Simulation summary

* GaZn5 (Amm2): r²SCAN mean net atomic charge of Zn from Bader analysis 0.02 e, mean net atomic charge of Ga from Bader analysis -0.10 e
* Y5NiSb2 (Pnma): r²SCAN+rVV10 mean net atomic charge of Y from Bader analysis 1.36 e, mean net atomic charge of Ni from Bader analysis -2.65 e, mean net atomic charge of Sb from Bader analysis -2.08 e
* CdGd4Rh (F-43m): r²SCAN mean net atomic charge of Gd from Bader analysis 0.89 e, mean net atomic charge of Rh from Bader analysis -2.27 e, mean net atomic charge of Cd from Bader analysis -1.27 e
* AgF4Pd (I4/mcm): r²SCAN mean net atomic charge of Ag from Bader analysis 0.98 e, mean net atomic charge of Pd from Bader analysis 1.52 e, mean net atomic charge of F from Bader analysis -0.62 e
* K3MoO7P (C2/m): r²SCAN mean net atomic charge of K from Bader analysis 0.88 e, mean net atomic charge of Mo from Bader analysis 2.75 e, mean net atomic charge of P from Bader analysis 3.85 e, mean net atomic charge of O from Bader analysis -1.32 e
* Ba4SnSbO (Cmcm): r²SCAN+rVV10 mean net atomic charge of Ba from Bader analysis 1.27 e, mean net atomic charge of Sn from Bader analysis -1.73 e, mean net atomic charge of Sb from Bader analysis -1.89 e, mean net atomic charge of O from Bader analysis -1.48 e
* AgInO6Se2 (Pnma): r²SCAN mean net atomic charge of Ag from Bader analysis 0.74 e, mean net atomic charge of In from Bader analysis 2.07 e, mean net atomic charge of Se from Bader analysis 2.07 e, mean net atomic charge of O from Bader analysis -1.16 e
* BaIn3Ir2 (Cmcm): r²SCAN mean net atomic charge of Ba from Bader analysis 1.23 e, mean net atomic charge of Ir from Bader analysis -1.12 e, mean net atomic charge of In from Bader analysis 0.33 e
* CuSn3Sr2 (Fmmm): r²SCAN mean net atomic charge of Sr from Bader analysis 1.41 e, mean net atomic charge of Cu from Bader analysis -0.44 e, mean net atomic charge of Sn from Bader analysis -0.79 e
* GaVZn (P4/nmm): r²SCAN mean net atomic charge of V from Bader analysis 0.45 e, mean net atomic charge of Zn from Bader analysis -0.09 e, mean net atomic charge of Ga from Bader analysis -0.37 e
* C4H6K2MoO11 (P21): r²SCAN+U+rVV10 mean net atomic charge of K from Bader analysis 0.90 e, mean net atomic charge of Mo from Bader analysis 2.77 e, mean net atomic charge of H from Bader analysis 0.35 e, mean net atomic charge of C from Bader analysis 0.99 e, mean net atomic charge of O from Bader analysis -0.96 e
* CrIr3 (Pm-3m): r²SCAN mean net atomic charge of Cr from Bader analysis 1.14 e, mean net atomic charge of Ir from Bader analysis -0.38 e
* Ca3Cu8Sn4 (P63mc): r²SCAN mean net atomic charge of Ca from Bader analysis 1.37 e, mean net atomic charge of Cu from Bader analysis -0.26 e, mean net atomic charge of Sn from Bader analysis -0.51 e
* MgRhGe (I4/mmm): r²SCAN mean net atomic charge of Mg from Bader analysis 1.60 e, mean net atomic charge of Rh from Bader analysis -0.95 e, mean net atomic charge of Ge from Bader analysis -0.66 e
* LiS6Ti3 (P-3m1): r²SCAN+rVV10 mean net atomic charge of Li from Bader analysis 0.89 e, mean net atomic charge of Ti from Bader analysis 1.81 e, mean net atomic charge of S from Bader analysis -1.05 e
* AgIn3K2Se6 (C2/c): r²SCAN+rVV10 mean net atomic charge of K from Bader analysis 0.83 e, mean net atomic charge of Ag from Bader analysis 0.29 e, mean net atomic charge of In from Bader analysis 1.14 e, mean net atomic charge of Se from Bader analysis -0.89 e
* BaMg9Zn3 (C2/m): r²SCAN mean net atomic charge of Ba from Bader analysis 0.93 e, mean net atomic charge of Mg from Bader analysis 0.87 e, mean net atomic charge of Zn from Bader analysis -2.72 e
* CoRh2Ir (Pmmm): r²SCAN mean net atomic charge of Co from Bader analysis 0.43 e, mean net atomic charge of Rh from Bader analysis -0.11 e, mean net atomic charge of Ir from Bader analysis -0.21 e
* SrIrPtGa2 (P4/nmm): r²SCAN mean net atomic charge of Sr from Bader analysis 1.42 e, mean net atomic charge of Ir from Bader analysis -1.44 e, mean net atomic charge of Pt from Bader analysis -0.94 e, mean net atomic charge of Ga from Bader analysis 0.48 e
* C3Ta2Ti (Immm): r²SCAN mean net atomic charge of Ti from Bader analysis 1.77 e, mean net atomic charge of Ta from Bader analysis 2.04 e, mean net atomic charge of C from Bader analysis -1.95 e
* AsSeZr (Immm): r²SCAN mean net atomic charge of Zr from Bader analysis 1.83 e, mean net atomic charge of As from Bader analysis -0.83 e, mean net atomic charge of Se from Bader analysis -1.01 e
* TiSn9O20 (C2/m): r²SCAN mean net atomic charge of Ti from Bader analysis 2.41 e, mean net atomic charge of Sn from Bader analysis 2.62 e, mean net atomic charge of O from Bader analysis -1.30 e
* C4H14O8P2Zn (C2/c): r²SCAN+rVV10 mean net atomic charge of Zn from Bader analysis 1.42 e, mean net atomic charge of H from Bader analysis 0.30 e, mean net atomic charge of C from Bader analysis -0.34 e, mean net atomic charge of P from Bader analysis 3.65 e, mean net atomic charge of O from Bader analysis -1.45 e
* BaCoGe (P4/nmm): r²SCAN+rVV10 mean net atomic charge of Ba from Bader analysis 0.94 e, mean net atomic charge of Co from Bader analysis -0.09 e, mean net atomic charge of Ge from Bader analysis -0.85 e